Calculated properties

MgCo₆As₃P (No. 38) was studied in r2SCAN meta-GGA, where its Co 3d partial density of states at the Fermi level per eV per Co atom equals 0.47, its As 4s partial density of states at the Fermi level per eV per As atom equals 0.015, its As 4p partial density of states at the Fermi level per eV per As atom equals 0.14 and its P 3p partial density of states at the Fermi level per eV per P atom equals 0.17.
Within r2SCAN meta-GGA, CaAgGa₄ (No. 63) is found to have a Ca 3d partial density of states at the Fermi level per eV per Ca atom of 0.21, an Ag 4d partial density of states at the Fermi level per eV per Ag atom of 0.052, a Ga 4s partial density of states at the Fermi level per eV per Ga atom of 0.067 and a Ga 4p partial density of states at the Fermi level per eV per Ga atom of 0.21.
Within r2SCAN+rVV10, Zr₃Te₄ (No. 12) is found to have a Zr 4d partial density of states at the Fermi level per eV per Zr atom of 0.98, a Te 5s partial density of states at the Fermi level per eV per Te atom of 0.004 and a Te 5p partial density of states at the Fermi level per eV per Te atom of 0.11.
ScRh₃ (No. 194) was studied in r2SCAN meta-GGA, where its Sc 3d partial density of states at the Fermi level per eV per Sc atom equals 0.26 and its Rh 4d partial density of states at the Fermi level per eV per Rh atom equals 0.60.